Calculated properties

At the r2SCAN+rVV10 level, a surface Al atom (bonded to 3 N, and to N of the adsorbate; level with the adsorbate-free surface's top heavy atom; one of 2 alike) beside the adsorbed product of the step N2H4 → NHNH2* + H* (N2H4 dissociates at a bond to H) on bare (10-10) face of AlN (surface concentration Γ = 1.08 nm⁻²) (remark: the product may have lower forms) shows a shortest bond length Al-N of 1.80 Å, a longest bond length Al-N of 1.90 Å and a bond length Al-N (to the adsorbate) of 2.02 Å.
At the DFT (r2SCAN) level, an O atom (bonded to 4 In; 3.98 Å from the defect) at an O vacancy holding one H (charge +1; as H on metal; the missing O was bonded to 4 In; nearest metals In at 2.1 Å, In at 2.1 Å, In at 2.4 Å, In at 2.5 Å and In at 3.5 Å) in In2O3 in the amorphous phase (remark: such values missed their lab check; a learned potential made the glass) shows a quadrupole coupling C_Q of ¹⁷O of -2.10 MHz and a field-gradient asymmetry η of 0.84.
At the optB88-vdW//rev-vdW-DF2 level, Rh(hfac)(CO)2* → Rh(hfac)(CO)* + CO* on Rh(111) with 23.5 B atoms nm⁻² preadsorbed (1.57 nm² cell, hfac: hexafluoroacetylacetonate) (remark: the same calculation in rev-vdW-DF2 missed its lab check on clean surfaces' barriers; the surface itself rearranges; the layer has a lower arrangement that the search missed; the barrier may be too high, as the path starts above the reactants' lowest state; the search may have missed a lower arrangement of the layer) shows an activation barrier from the adsorbed reactant of 0.45 eV.
At the r2SCAN+rVV10 level, polar o-Hf0.5Zr0.5O2 co-doped on the cation sublattice with Ca (6.25%) and Ta (12.5%) (0 GPa, Hf13Zr13Ta4Ca2O64 quasirandom supercell, single configuration, single domain, 1-axis on the long axis, 3-axis on the polarization vector as defined from cubic fluorite) (remark: not checked against measurements) shows an elastic constant C11 of 365 GPa, an elastic constant C22 of 381 GPa, an elastic constant C33 of 364 GPa, an elastic constant C23 of 125 GPa, an elastic constant C13 of 107 GPa and an elastic constant C12 of 142 GPa.
At the r2SCAN+rVV10 level, the reaction Zn* + 2 F* + en(g) → Zn vacancy + ZnF2(en)(g) (en = ethylenediamine) at a top Zn atom (originally bonded to 5 F) on ZnF2(110) surface (1.65 nm² slab cell) (remark: not checked against measurements) shows an overall reaction energy per atom removed of 2.31 eV.
At the rev-vdW-DF2 level, solid Mg(C5Me5)(C2H12B2N)(thf) (C2H12B2N has SMILES [BH3-][N+]([BH3-])(C)C) (molecular crystal, sp. gr. P21/c, Z(primitive) = 4) (remark: this method missed its lab check on differences between like compounds) shows a change in zero-point energy on sublimation of -4.1 kJ/mol.
According to LDA on r2SCAN+rVV10 geometries, a free-standing (10-10) film of 10 cation layers cut from α (corundum, R-3c) Ga2O3 (indexed on a 5.0 × 5.0 × 13.4 Å cell, with 7 H2O taken up on each face per 67 Å² cell) (remark: not checked against measurements) has an energy relative to the bulk β (C2/m) phase and free H2O at 0 K of -223.8 meV per cation and an energy of the crystal that it was cut from relative to the bulk β (C2/m) phase of -6.1 meV per cation.
According to HISS, amorphous indium gallium magnesium oxide (In:Ga:Mg = 1:1:1 in atomic ratio) with interstitial hydrogen (averaged across sites) (remark: a learned potential made the glass; not checked against measurements; some of its traps are shallow in r2SCAN, and may ionise in a larger cell) has an energy as a hydroxyl beside two trapped electrons less that as a hydride (charge -1) of -0.34 eV.
At the PBE0-D3(BJ)/SMD//B3LYP-D4 level, the indium silicate wet-etch step in which aqueous HF2⁻ cleaves the In–O bond of the model cluster [In(OH)3-OSi(OH)3]⁻ (3 addl. explicit H2O, 1 M etchant, alt. path (not lowest found), ligand association at the metal first) (remark: this method missed its lab check; continuum solvation is poor at so high a charge; the metal has fewer neighbors than in many solids, so may react far more easily than its film; the metal may hold too few waters; ωB97M-V's barriers on metals are below measured ones; forms with a further bridge, which can be much lower, were left out) shows a Gibbs energy barrier at 25 °C (largest rise from the reactants or any minimum reached first) of 17.9 kJ/mol.
At the r2SCAN ΔSCF on r2SCAN+rVV10 geometries level, an N atom (in C2H6NSb; bonded to 2 C and Sb) of the adsorbed product of the step O-H* + O-Sb(NMe2)2* → (O)2Sb(NMe2)* + HNMe2 (earlier: Sb(NMe2)3 binds at O-H and loses NMe2 as HNMe2) on amorphous SiO2 with 4.1 OH groups/nm² (surface concentration Γ = 0.69 nm⁻²) (remark: not checked against measurements; one small patch, and a learned potential made the glass; the surface is metastable, as it has a lower form; the product may have lower forms; less sure, as electrons probably drifted into a level that the hole pulls down) shows a core-level N 1s binding-energy shift (relative to N bonded to 2 C and Sb in gaseous Sb(NMe2)3) of 0.55 eV and a final-state (screening) part of the N 1s shift (relative to N bonded to 2 C and Sb in gaseous Sb(NMe2)3) of -0.44 eV.
According to r2SCAN+rVV10, a gain peak (mostly the antisymmetric C-H stretch of CH3 bonded to Si) in the infrared difference spectrum (after less before, reacting groups only, field normal to the surface, 20 cm-1 line width) of the step O-H* + SiMe3(NMe2) → O-SiMe3* + HNMe2 on amorphous HfO2 with 6.7 OH/nm² (1.2 nm² per periodic cell) (remark: not checked against measurements; one small patch, and a learned potential made the glass; the product may have lower forms) has an infrared intensity gained (per cell, as that of one line of the same height) of 19 km/mol.
According to r2SCAN+rVV10, an O atom (bonded to C, and to Al of the surface) of intact adsorbed acetylacetone (enol) on pristine surface of amorphous Al2O3 (surface concentration Γ = 0.90 nm⁻²) (remark: one small patch, and a learned potential made the glass; at best metastable, as a reacted form is lower) has a bond length O-C of 1.32 Å, a bond length O-Al (to the surface) of 1.75 Å and a height above the adsorbate-free surface's top heavy atom of 1.5 Å.
According to HSE06 on r2SCAN geometries, an O atom (bonded to 3 In and 1 Ga; 2.42 Å from the defect) at interstitial H (charge +1; as a hydroxyl; nearest metals In at 2.6 Å, Ga at 2.6 Å, In at 2.7 Å, In at 2.8 Å and In at 3.5 Å) in amorphous ternary oxide containing indium and gallium in a mole ratio of 2 to 1 (remark: such values missed their lab check; a learned potential made the glass) has a quadrupole coupling C_Q of ¹⁷O of 2.05 MHz.
According to TASK, near-interfacial V_O defect with one H atom added, a-HfO2 on a-Al2O3 (at a depth of 1.9 Å in amorphous HfO2 from interface 1) (remark: one site in one model; one charge is only metastable; the passivant doesn't stay bonded at the defect; a nearby site is lower; a lower state of another sort isn't counted; includes a wider rearrangement of the stack; its depth differs with its charge; the same calculation in HSE06 missed its lab check) has a transition level above valence band of amorphous HfO2 (+2/+1) of -0.05 eV.
According to DLPNO-CCSD(T)/CBS//B3LYP-D4 plus ωB97M-V/SMD solvation, the oxidation of the Si-Si bond in the silicon cluster model Si(OH)3-SiH2OH by H2O2 in aqueous solution (with 3 extra water molecules treated explicitly, 1 mol L⁻¹ etchant, oxidation via a multistep mechanism) (remark: this method missed its lab check) has a Gibbs energy barrier at 25 °C (largest rise from the reactants or any minimum reached first) of 90.0 kJ/mol and a log10 of the Eyring rate per bond in s⁻¹ (25 °C, 1 mol/L of etchant) of -3.0.
At the r2SCAN+rVV10 level, a surface O atom (bonded to 3 Zr, and to Zn of the adsorbate; 0.3 Å below the adsorbate-free surface's top heavy atom) beside the adsorbed product of the step ZnEt* → Zn* + Et* (earlier: ZnEt2 dissociates at its bond to Et) on bare monoclinic ZrO2(-111) (coverage 0.75 per nm²) (remark: the product may have lower forms) shows a shortest bond length O-Zr of 2.15 Å, a longest bond length O-Zr of 2.35 Å and a bond length O-Zn (to the adsorbate) of 2.12 Å.
According to DFT (r2SCAN), an extra Sc atom in amorphous fluorosilicate glass (SiOF) with 7% F (averaged over the lowest-energy site in each cell) (remark: not checked against measurements; the glass is a bond-switching model) has a transition level above valence band (+3/+2) of 1.44 eV, a transition level above valence band (+2/+1) of 2.24 eV and a transition level above valence band (+1/0) of 4.94 eV.
According to optB88-vdW//rev-vdW-DF2, a layer of O atoms on the Al/Cu-terminated (001) facet of η2-CuAl (lattice axes ordered b < c < a) (slab cell with a surface area of 1.23 nm²) (remark: not checked against measurements; the surface itself rearranges) has a mean formation energy per adsorbate (8.1 per nm², against O2(g)) of -4.19 eV.
According to r2SCAN ΔSCF on r2SCAN+rVV10 geometries, a surface O atom (bonded to La, and to C of the adsorbate; 1.8 Å above the adsorbate-free surface's top heavy atom) beside intact adsorbed Mo(CO)6 on adsorbate-free hexagonal La2O3(0001) (surface concentration Γ = 0.83 nm⁻²) (remark: its lab check passed, but had no case like this; the substrate's O line converged slowly; a bond of the surface opens) has an initial-state part of the O 1s shift (relative to the substrate's own line) of 1.25 eV.
According to r2SCAN+rVV10, interstitial W in cristobalite-like GeSe2 [No. 122] (remark: the spin is unsure; a lower state may be missing) has a unpaired electrons (charge -3) of 1, a unpaired electrons (charge -4) of 0.0, a local moment on the W atom (charge +3, in its PAW sphere) of 2.31 μB, a local moment on the W atom (charge +2, in its PAW sphere) of 1.62 μB, a local moment on the W atom (charge +1, in its PAW sphere) of 0.88 μB and a local moment on the W atom (charge -1, in its PAW sphere) of 0.33 μB.
According to TASK on r2SCAN geometries, Te-doped GaAlAs2 (P-4m2, 1.56% of As sites substituted, 3.4×10²⁰ cm⁻³) (ordered alloy supercell, periodic charge-neutral doping, pristine r2SCAN lattice constants, SOC not included) (remark: not checked against measurements) has a band velocity relative to the undoped band's (corrected for the array's band folding, at the Fermi surface) of 1, a spectral weight kept by the unfolded band (at the Fermi surface) of 98 %, a share of the band on Te (at the Fermi surface) of 1.7 % and a share of the band on the replaced atom before doping (at the Fermi surface) of 0.6 %.
According to optB88-vdW on rev-vdW-DF2 geometries, an ordered monolayer of the alcohol C12H26O (R-OH → RO* + ½ H2, R = dodecyl) on unmodified copper (100) (3.94 molecules/nm², 1 per cell) (remark: this kind of calculation missed its lab check; such changes were mostly too negative; noisy by about 0.05 eV) has a change in work function on coating of -0.63 eV.
According to DFT (r2SCAN), an O atom (bonded to 3 In and 1 Zn; 3.54 Å from the defect) at interstitial H (charge -1; as a hydroxyl; nearest metals Zn at 2.3 Å, Zn at 2.5 Å, In at 2.8 Å, Zn at 3.3 Å and In at 3.3 Å) in amorphous ternary oxide containing indium and zinc in a mole ratio of 1 to 1 (remark: such values missed their lab check; a learned potential made the glass; it may ionize in a larger cell; metals trap two of the electrons, and in HSE06 such forms are almost never as stable as charge +1) has a quadrupole coupling C_Q of ¹⁷O of 1.24 MHz and a field-gradient asymmetry η of 0.26.
According to DFT (r2SCAN), an O atom (bonded to 3 Zn; to 1 In and 3 Zn without the defect; 3.39 Å from the defect) at an O vacancy with two H 4.3 Å away (charge 0; as two H on metals; the missing O was bonded to 4 In; the metals nearest to the vacant site are In at 2.2 Å, In at 2.7 Å, In at 2.7 Å, In at 2.9 Å and Zn at 3.0 Å) in amorphous In-Zn oxide (In:Zn = 1:2) (remark: not checked against measurements; a learned potential made the glass; includes a lasting rearrangement of the glass; with the core hole its sign may differ) has an initial-state O 1s binding-energy shift (relative to its element's mean in the defect-free film) of -0.79 eV and an initial-state O 1s binding-energy shift (relative to the same atom without the defect) of -0.71 eV.